DFT results

B3LYP-D4/C-PCM gives the reaction of HBr with Zn(OH)(H2O)2–SeH (model compound for ZnSe) that cleaves the Zn–Se linkage in aqueous solution (extra explicit H2O: 3, etchant: 1 mol/L, preassociated, pathway: metal binds incoming ligand first) (remark: this method missed its lab check; the metal has fewer neighbors than in many solids, so may react far more easily than its film; the metal may hold too few waters; ωB97M-V's barriers on metals are below measured ones) a Gibbs energy rise at 25 °C (between the two points that set ωB97M-V's barrier) of 62.6 kJ/mol.
r2SCAN on HSE06 geometries gives the P_Si–La_Hf pair in hafnon (hafnium(IV) silicate) (charge -1, spin 1/2, about C1 symmetry, nucleus: O with 1 P at 1.67 Å and 2 Hf at 2.07 to 2.21 Å, 1.67 Å from the atom with the most spin) (remark: this charge is never the stable one) a quadrupole coupling eQVzz/h of ¹⁷O of -3.94 MHz and a net spin on the atom (in its Voronoi cell) of 0.160 electrons.
PBEsol predicts that the band of the in-plane vibration of H bonded to three Rh (the higher in wavenumber of 2 such; one mode per cell) at the reacting site before the step Cl* + H* → HCl (earlier: HCl dissociates at a bond to H) on clean Rh(111) surface (computational cell 1.0 nm² in area) (remark: such values missed their lab check in r2SCAN+rVV10) has a harmonic wavenumber of 821 cm-1.
PBE0-D3(BJ)//ωB97X-D3(BJ) gives the gas-phase ligand-exchange reaction TiF4 + SnCl4 → TiClF3 + SnCl3F (remark: not checked against measurements) a reaction enthalpy at 298 K of 60.3 kJ/mol.
RPBE gives O diffusion along the Σ11 (332)[1-10] symmetric tilt grain boundary in bcc Mo (remark: the same calculation in r2SCAN missed its lab check; the path in the bulk is nearly flat, and its top is unsure) an activation energy in the easiest direction minus the bulk's of 1.08 eV and an activation energy in the easiest direction minus the bulk's, plus the segregation energy of -1.29 eV.
HSE06 predicts that the Te_Si–Al_Si pair in diamond cubic elemental silicon in Fd-3m, no. 227 (ground-state structure at each charge state q) has a lowest principal value of the elastic dipole (positive if it expands the crystal) (charge +1, Fermi level at the valence band top) of 9.6 eV, a middle principal value of the elastic dipole (positive if it expands the crystal) (charge +1, Fermi level at the valence band top) of 11.1 eV and a highest principal value of the elastic dipole (positive if it expands the crystal) (charge +1, Fermi level at the valence band top) of 11.1 eV.
r2SCAN+rVV10 on rev-vdW-DF2 geometries gives an ordered monolayer of the thiol C6H6S (R-SH → RS* + ½ H2, R = phenyl) on bare Pd(111) surface (2-molecule cell, 3.81 molecules/nm²) (remark: not checked against measurements; r2SCAN+rVV10's magnetism here may be an artefact) a reaction energy per molecule (from the uncoated surface and the gas, negative if favourable) of -2.08 eV and a work function of the uncoated surface of 5.33 eV.
PBEsol on r2SCAN geometries predicts that vacancy-mediated migration of Mo in hafnium(IV) carbide in Fm-3m, no. 225 (substituting for Hf, as a complex with a vacant Hf site) (remark: the same calculation in r2SCAN missed its lab check; a lower path may be missing) has an activation energy of diffusion at a fixed vacancy concentration of 5.10 eV.